compound; space group; system; functional; remark; mean electron effective mass [electron masses]
BiSbTe₃; -; atomically thin sheet; DFT (r2SCAN); -; 0.11
tetragonal perovskite Ti₂LaLiO₆; -; -; DFT-PBE; doubtful; 0.64
alpha-hexaboron monoxide; -; -0.8% uniaxial strain along [1-100]; DFT-PBEsol; -; 0.33
WMoO6; P21; +2% biaxial strain in the (001) plane, other dimensions held; DFT-PBE; doubtful; 0.45
orthorhombic NbLa₃O₇; Cmcm; -; DFT (LDA); doubtful; 1.47
tetragonal GaAlAg₂Se₄; I4̄; -; WC; -; 0.09
hexagonal MoWSe₂Te₂; P6̄m2; -; DFT (LDA); -; 0.70
orthorhombic Ta₂LiKO₆; Pmm2; -; DFT-PBE; -; 0.48